First-principles data

We ran r²SCAN+D3(BJ)-ATM on ordered Mg1.5Zn0.5Sn0.5Si0.5O4 in R3m, #160 (remark: doubtful) and found that its hole mass (harmonic mean over directions) is 1.913 m_e.

When MgCoF4 in Cmmm, #65 is calculated with PBE+U, the hole mass (harmonic mean over directions) is 5.284 m_e and the largest spin moment on one atom is 2.817 μB.